DFT results

triclinic C22H30CdCl2N10O6S2 (P-1) by r2SCAN+rVV10 -> per-atom electron population of the occupied Cl(3p) states 5.7, centre of gravity of the occupied Cl 3p states with respect to the top of the valence band -1.38 eV
monoclinic AgIn2Po3At (Cm) by r2SCAN+rVV10 -> per-atom electron population of the occupied Ag(4d) states 9.9, centre of gravity of the occupied Ag 4d states with respect to the top of the valence band -3.98 eV, per-atom electron population of the occupied In(5s) states 1.2, centre of gravity of the occupied In 5s states with respect to the top of the valence band -5.82 eV, per-atom electron population of the occupied In(5p) states 1.7, centre of gravity of the occupied In 5p states with respect to the top of the valence band -4.20 eV